DFT results

PbCu2BeSe4 (I-42m) (keeping the BeCu2GeSe4 lattice) was studied in DFT (r2SCAN), where its nearest-neighbor distance averaged over all atoms equals 2.278 Å and its Pb-site bond length averaged over the 4 nearest neighbours equals 2.661 Å. Within hybrid DFT (HSE06), GaCdBaGe2 (I-4m2) is found to have a mean density of states in a window of roughly ±0.2 eV centred on EF of 0.244 states/eV per atom. Within hybrid DFT (HSE06), SiTe2 (I-42d) (uniaxial strain ε = -1.6% along [001]) is found to have a computed electronic band gap of 1.7 eV. SrNiMnZn (R3m) was studied in SCAN+rVV10, where its net spin moment equals 1.1 μB per atom. WNi3 (P63/mmc) was studied in SevenNet-l3i5 (machine-learned potential), where its B0 equals 248 GPa. Within DFT (r2SCAN), AlZn2Ti (P4/mmm) (remark: without LO-TO splitting) is found to have a highest Γ-point phonon frequency of 353 cm-1. Within DFT (LDA), CoAuLi2O4 (Pm) is found to have a largest on-site spin moment of 1.452 μ_B. Within DFT (r2SCAN), AlCuPt2 (P4/mmm) is found to have a mean atomic volume of 14 A^3/atom. Within PET-MAD-S 1.6 (machine-learned potential), MoZrTa2P4 (P3m1) (remark: without LO-TO splitting) is found to have a highest Γ-point phonon frequency of 401 cm-1. Within DFT (r2SCAN), MgNi2CoC (P4/mmm) (remark: doubtful: the cells may be in different spin or electronic states, so their differences needn't come from the stated change) is found to have a mean density of states in a window of roughly ±0.4 eV centred on EF of 0.602 states/eV per atom and a ΔH_mix relative to Co3MgC (Pm-3m) and Ni3MgC (Pm-3m) of 0.149 meV/atom. YLi2NaAs2 (P-3m1) was studied in DFT (r2SCAN), where its mean atomic volume equals 19 A^3/atom. Within WC, 3R delafossite CuYO2 ((0001) biaxial strain, ε = +0.8%) is found to have a mean atomic volume of 15 A^3/atom. Measurements on SiO2 (amorphous, fused quartz) find a refractive index of 1.46 (visible). Measurements on SiO2 (α-quartz, P3121) find an exciton binding energy of 0.6 eV (single crystal, approximate, absorption edge minus first exciton peak). Within HSE06+BSE, SiO2 (C222_1) is found to have a binding energy Eb of the lowest-energy direct exciton of 1.327 eV and a refractive index at 589 nm including excitonic effects of 1.555. CdCaGe (P4/nmm) (keeping the CaMgGe lattice) was studied in DFT-PBEsol, where its mean density of states in a window of roughly ±0.2 eV centred on EF equals 0.210 states/eV per atom. PbCs2BrCl2I (Imm2) was studied in DFT-PBEsol, where its formation enthalpy equals -1.6 eV per atom. Within r²SCAN+D3(BJ), HfTi3N4Br4 (Pm) is found to have a mean atomic volume of 17 A^3/atom.